Computed values

TlNiAlF6 (P312, trigonal), +3.6% (0001) biaxial strain, out-of-plane dimension fixed; RS-DDH (remark: doubtful: the k-points may have missed a band edge, or a crossing of bands); theoretical bandgap 8.42 eV
cubic BZO (Pm-3m, cubic), -2% (110) biaxial strain; HISS; theoretical bandgap 5.42 eV; vs observed: unstrained BaZrO3 (cubic perovskite, Pm-3m): band gap = 5.3 eV